- orthorhombic ordered BaSr1.5Ca0.5SiO5 (space group #63): DFT-HSE06 ΔEf -3.0 eV atom⁻¹